Calculations on C6H12N2S4 [P-1] (at 2 GPa) with DFT (LDA) (remark: doubtful: the gap is so narrow that the bands may be inverted) yield an electron effective mass m* of 0.48 mₑ.